Q: What does r2SCAN with HSE06 band edges give for Sc3Hf on amorphous ZrO2 (remark: a learned potential made the glass; doubtful)?
A: The p-type SBH is 4.29 eV.

Q: What does r2SCAN+rVV10 give for tetragonal Ca₄As₂O(001)/cubic Lu₂O₃(100)?
A: The work of separation is 1.81 J/m2, the minimum atom–atom distance between film and substrate is 2.19 Å and the interfacial dipole shift is 1.80 eV.

Q: What does r2SCAN+rVV10 give for cubic GaN(110)/orthorhombic Rb₂S₅(001)?
A: The work of separation is 0.498 J/m2, the minimum atom–atom distance between film and substrate is 2.49 Å and the interfacial dipole shift is 1.69 eV.

Task: estimate the r2SCAN+rVV10 with HSE06 band edges result for R3m BaTiO3(11-20) on I-42d CuInSe2(110).
Answer: valence band offset (BaTiO₃ relative to CuInSe₂) -2.72 eV and conduction band offset (BaTiO₃ relative to CuInSe₂) 0.201 eV

Task: estimate the r2SCAN+rVV10 result for rhombohedral RbLuS₂(0001)/orthorhombic Ag₃PSe₄(010).
Answer: work of separation 0.338 J/m2, minimum atom–atom distance between film and substrate 3.54 Å and interfacial dipole shift -2.71 eV

Task: estimate the r2SCAN+rVV10 result for cubic ScAl₃(100)/cubic TiN(100).
Answer: work of separation 1.42 J/m2, minimum atom–atom distance between film and substrate 2.12 Å and contact potential difference Φ(ScAl₃) − Φ(TiN) 0.895 eV

Task: estimate the r2SCAN+rVV10 result for cubic BaMoO₃(111)/hexagonal Cd(0001).
Answer: work of separation 1.25 J/m2, minimum atom–atom distance between film and substrate 2.95 Å and contact potential difference Φ(BaMoO₃) − Φ(Cd) -0.162 eV

Task: estimate the HSE06 with r2SCAN's spin-orbit shift result for MgI2 on SbI3.
Answer: calculated band gap of SbI₃ 2.42 eV and calculated band gap of MgI₂ 4.25 eV